First-principles data

Compound & Space group & Method & Remark & Electron effective mass m* [m_e] \\
\hline
MoS$_{3}$ & Pnma & non-SCC DFTB+LJ (tight binding) & doubtful & 2.16 \\